Simulation summary

| Crystal | Case | Theory | Remark | Isotopic shift Δν in the harmonic approximation (³⁰Si relative to ²⁸Si at the Si atom of the defect) [cm⁻¹] | Δω_harm (¹⁴N → ¹⁵N at the defect N) [cm⁻¹] |
|---|---|---|---|---|---|
| monoclinic HfO2 | Si substituting for Hf neighboring N substituting for O, charge -1, at a 4-fold site of O, C1 symmetry, local vibrational mode: the 2nd highest of 2 | r²SCAN | its lab check passed, but had no case like this; may lie within the host's longitudinal optical band | -2.7 | -5.9 |